Calculated properties

otherwise H-terminated Si(001)-2×1, band of the antisymmetric C-H stretch of CH3 bonded to Ge (2 modes per cell) at the reacting site after the step SiH3CH3(g) → SiH3* + CH3* (at the two atoms of one dimer (bare Ge and bare Ge)), 2.4 nm² cell by GGA-PBEsol (remark: not checked against measurements; the product may have lower forms; rough, from few k-points) => in-plane infrared intensity I_x + I_y per cell 1.4 km/mol
otherwise H-covered Ge(001)-2×1, with its top layer of Si, band of the Si-H stretch of SiH bonded to Cl and two Ge (one mode per cell) at the reacting site before the step Cl* + H* → HCl(g) (with both atoms from the first of two neighbouring top atoms that aren't dimerised (SiH-Cl and SiH-H); each site atom also has an outer H), 2.6 nm² cell by GGA-PBEsol (remark: not checked against measurements) => per-cell infrared absorption intensity for light polarized normal to the surface 0.2 km/mol
α-cristobalite SiO2(101) slab bearing 4.9 OCH3 per square nanometer of surface, band of the antisymmetric deformation of CH3 bonded to O (mixed with the umbrella of CH3 bonded to O; 16 modes per cell), 1.6 nm² cell by GGA-PBEsol (remark: not checked against measurements; rough, from few k-points) => in-plane infrared intensity I_x + I_y per cell 84 km/mol
hydroxylated α-Al2O3(0001) surface with 15.3 bridging OH groups per nm², band of the O-H stretch of hydrogen-bonded OH bonded to two Al (one mode per cell) at the reacting site before the step O-H* + Hf(OMe)4 → O-Hf(OMe)3* + MeOH, 1.4 nm² cell by r2SCAN+rVV10 (remark: not checked against measurements) => per-cell infrared absorption intensity for light polarized normal to the surface 0.3 km/mol
AlN(10-10), with one NH2 on each top Al and one H on each top N, band of the Al-N stretch of NH2 bonded to Al and Hf (one mode per cell) at the reacting site after the step N-H* + HfCl4 → N-HfCl3* + HCl, 0.9 nm² cell by HSE06-D3(BJ) (remark: not checked against measurements; the product may have lower forms; less sure, as it couples to atoms that were held) => per-cell infrared absorption intensity for light polarized normal to the surface 26 km/mol
NH2/NH-terminated β-Si3N4(0001) (6.0 NH2 nm⁻², 6.0 NH nm⁻²), band of the Si-N stretch of NH2 bonded to Si (mixed with the motion of the slab's own bonds; one mode per cell) at the reacting site before the step N-H* + SiMe3Cl → N-SiMe2Cl* + CH4, 1.5 nm² cell by HSE06-D3(BJ) (remark: not checked against measurements) => per-cell infrared absorption intensity for light polarized normal to the surface 24 km/mol
hydroxylated monoclinic HfO2(-111), with 2.3 terminal OH and 2.3 bridging OH per nm², band of the rock of CH3 bonded to C (mixed with the twist of CH2 bonded to C and Zn; wag of CH2 bonded to C and Zn; the lower in wavenumber of 2 such; 2 modes per cell) at the reacting site after the step O-H* + ZnEt2 → O-ZnEt* + C2H6, 1.3 nm² cell by r2SCAN+rVV10 (remark: not checked against measurements; the product may have lower forms) => per-cell infrared absorption intensity for light polarized normal to the surface 1.2 km/mol
hydroxyl-bearing (111) face of Y2O3 (bixbyite structure) with 3.1 OH per nm² in bridging sites, band of the bend of OH bonded to three Y (the higher in wavenumber of 2 such; 6 modes per cell), 1.9 nm² cell by GGA-PBEsol (remark: not checked against measurements) => per-cell infrared absorption intensity for light polarized normal to the surface 6.8 km/mol